Computed values

| Compound | Space group | System | Functional | Calculated largest eigenvalue gap in the neighborhood of the Fermi level [eV] | Calculated energy gap between occupied and unoccupied states [eV] |
|---|---|---|---|---|---|
| Ga2 In3 N5 | I-4m2 | substitutional P on the N site (P_N) (next to 4 Ga), substitution level 1/25 | HSE06 | 1.013 | 1.013 |